Calculated properties

| compound | symmetry | system | functional | remark | result |
|---|---|---|---|---|---|
| BiPr | Fm-3m | free holes | HSE06 | - | Seebeck coefficient S at T = 600 K and doping concentration 1e+18 cm⁻³ -7 uV/K; Seebeck coefficient S at T = 600 K and doping concentration 1e+19 cm⁻³ -7 uV/K; Seebeck coefficient S at T = 600 K and doping concentration 1e+20 cm⁻³ -5 uV/K; Seebeck coefficient S at T = 600 K and doping concentration 1e+21 cm⁻³ 14 uV/K |
| Li2B6O9F2 | Cc | electron transport | r²SCAN with spin–orbit coupling | - | Seebeck coefficient S at T = 600 K and doping concentration 1e+18 cm⁻³ -530 uV/K; Seebeck coefficient S at T = 600 K and doping concentration 1e+19 cm⁻³ -334 uV/K; Seebeck coefficient S at T = 600 K and doping concentration 1e+20 cm⁻³ -153 uV/K; Seebeck coefficient S at T = 600 K and doping concentration 1e+21 cm⁻³ -23 uV/K |
| Sb2Te2S | R-3m | electron transport | HSE06 with spin–orbit coupling | - | Seebeck coefficient S at T = 600 K and doping concentration 1e+18 cm⁻³ -209 uV/K; Seebeck coefficient S at T = 600 K and doping concentration 1e+19 cm⁻³ -157 uV/K; Seebeck coefficient S at T = 600 K and doping concentration 1e+20 cm⁻³ -90 uV/K |
| SbO5As | P212121 | free holes | HSE06 with spin–orbit coupling | The holes are so heavy that they may hop rather than move in bands, which the calculation assumes | Seebeck coefficient S at T = 600 K and doping concentration 1e+18 cm⁻³ 793 uV/K; Seebeck coefficient S at T = 600 K and doping concentration 1e+19 cm⁻³ 595 uV/K; Seebeck coefficient S at T = 600 K and doping concentration 1e+20 cm⁻³ 396 uV/K; Seebeck coefficient S at T = 600 K and doping concentration 1e+21 cm⁻³ 192 uV/K |
| Cu2HgSiTe2Se2 | C2 | holes | HSE06 with spin–orbit coupling | - | Seebeck coefficient S at T = 600 K and doping concentration 1e+18 cm⁻³ 496 uV/K; Seebeck coefficient S at T = 600 K and doping concentration 1e+19 cm⁻³ 305 uV/K; Seebeck coefficient S at T = 600 K and doping concentration 1e+20 cm⁻³ 160 uV/K; Seebeck coefficient S at T = 600 K and doping concentration 1e+21 cm⁻³ 86 uV/K |
| TiRu2Si | Fm-3m | free holes | r²SCAN with spin–orbit coupling | The undoped crystal's own electrons and holes change the coefficient by 10 μV/K or more up to 10¹⁹ per cm³ at 300 K, up to 10¹⁹ at 600 K and up to 10²⁰ at 900 K, and the second set's often at heavier doping and lower temperature too. Those values hang on the gap, and on giving electrons and holes the same relaxation time. HSE06 gives these bands a gap of 0.71 eV | Seebeck coefficient S at T = 600 K and doping concentration 1e+18 cm⁻³ 46 uV/K; Seebeck coefficient S at T = 600 K and doping concentration 1e+19 cm⁻³ 95 uV/K; Seebeck coefficient S at T = 600 K and doping concentration 1e+20 cm⁻³ 128 uV/K |
| SnHgCu2TeS3 | Cm | electron transport | HSE06 with spin–orbit coupling | - | Seebeck coefficient S at T = 600 K and doping concentration 1e+18 cm⁻³ -302 uV/K; Seebeck coefficient S at T = 600 K and doping concentration 1e+19 cm⁻³ -138 uV/K; Seebeck coefficient S at T = 600 K and doping concentration 1e+20 cm⁻³ -75 uV/K |
| beta-FeP4 | - | electron transport | r²SCAN with spin–orbit coupling | The undoped crystal's own electrons and holes change the coefficient by 10 μV/K or more up to 10¹⁸ per cm³ at 900 K, and the second set's often at heavier doping and lower temperature too. Those values hang on the gap, and on giving electrons and holes the same relaxation time. r2SCAN usually makes a gap too narrow | Seebeck coefficient S at T = 600 K and doping concentration 1e+18 cm⁻³ -721 uV/K; Seebeck coefficient S at T = 600 K and doping concentration 1e+19 cm⁻³ -524 uV/K; Seebeck coefficient S at T = 600 K and doping concentration 1e+20 cm⁻³ -329 uV/K; Seebeck coefficient S at T = 600 K and doping concentration 1e+21 cm⁻³ -154 uV/K |
| CdMg5O6 | C2/m | electron transport | HSE06 with spin–orbit coupling | - | Seebeck coefficient S at T = 600 K and doping concentration 1e+18 cm⁻³ -442 uV/K; Seebeck coefficient S at T = 600 K and doping concentration 1e+19 cm⁻³ -249 uV/K; Seebeck coefficient S at T = 600 K and doping concentration 1e+20 cm⁻³ -91 uV/K |
| Ga2CuAsS2 | I-4m2 | electron transport | HSE06 with spin–orbit coupling | - | Seebeck coefficient S at T = 600 K and doping concentration 1e+18 cm⁻³ -352 uV/K; Seebeck coefficient S at T = 600 K and doping concentration 1e+19 cm⁻³ -171 uV/K; Seebeck coefficient S at T = 600 K and doping concentration 1e+20 cm⁻³ -59 uV/K |
| Sc2BaS4 | Pnma | electron transport | HSE06 with spin–orbit coupling | - | Seebeck coefficient S at T = 600 K and doping concentration 1e+18 cm⁻³ -525 uV/K; Seebeck coefficient S at T = 600 K and doping concentration 1e+19 cm⁻³ -329 uV/K; Seebeck coefficient S at T = 600 K and doping concentration 1e+20 cm⁻³ -147 uV/K; Seebeck coefficient S at T = 600 K and doping concentration 1e+21 cm⁻³ -39 uV/K |
| InMgAgSe3 | Cm | free holes | r²SCAN with spin–orbit coupling | The undoped crystal's own electrons and holes change the coefficient by 10 μV/K or more up to 10¹⁸ per cm³ at 600 K and up to 10¹⁹ at 900 K, and the second set's often at heavier doping and lower temperature too. Those values hang on the gap, and on giving electrons and holes the same relaxation time. r2SCAN usually makes a gap too narrow. HSE06 gives these bands a gap of 1.21 eV | Seebeck coefficient S at T = 600 K and doping concentration 1e+18 cm⁻³ 642 uV/K; Seebeck coefficient S at T = 600 K and doping concentration 1e+19 cm⁻³ 455 uV/K; Seebeck coefficient S at T = 600 K and doping concentration 1e+20 cm⁻³ 257 uV/K; Seebeck coefficient S at T = 600 K and doping concentration 1e+21 cm⁻³ 77 uV/K |
| double perovskite SmBa2SbO6 | - | free holes | r²SCAN with spin–orbit coupling | - | Seebeck coefficient S at T = 600 K and doping concentration 1e+18 cm⁻³ 826 uV/K; Seebeck coefficient S at T = 600 K and doping concentration 1e+19 cm⁻³ 628 uV/K; Seebeck coefficient S at T = 600 K and doping concentration 1e+20 cm⁻³ 429 uV/K; Seebeck coefficient S at T = 600 K and doping concentration 1e+21 cm⁻³ 232 uV/K |
| Ag2ZrTeO6 | R-3 | holes | r²SCAN with spin–orbit coupling | - | Seebeck coefficient S at T = 600 K and doping concentration 1e+18 cm⁻³ 832 uV/K; Seebeck coefficient S at T = 600 K and doping concentration 1e+19 cm⁻³ 634 uV/K; Seebeck coefficient S at T = 600 K and doping concentration 1e+20 cm⁻³ 436 uV/K; Seebeck coefficient S at T = 600 K and doping concentration 1e+21 cm⁻³ 241 uV/K |
| matlockite-type SrBrF | P4/nmm | holes | HSE06 with spin–orbit coupling | - | Seebeck coefficient S at T = 600 K and doping concentration 1e+18 cm⁻³ 742 uV/K; Seebeck coefficient S at T = 600 K and doping concentration 1e+19 cm⁻³ 544 uV/K; Seebeck coefficient S at T = 600 K and doping concentration 1e+20 cm⁻³ 350 uV/K; Seebeck coefficient S at T = 600 K and doping concentration 1e+21 cm⁻³ 181 uV/K |
| LiAsF6·3H2O | P63mc | holes | HSE06 with spin–orbit coupling | - | Seebeck coefficient S at T = 600 K and doping concentration 1e+18 cm⁻³ 753 uV/K; Seebeck coefficient S at T = 600 K and doping concentration 1e+19 cm⁻³ 554 uV/K; Seebeck coefficient S at T = 600 K and doping concentration 1e+20 cm⁻³ 356 uV/K; Seebeck coefficient S at T = 600 K and doping concentration 1e+21 cm⁻³ 157 uV/K |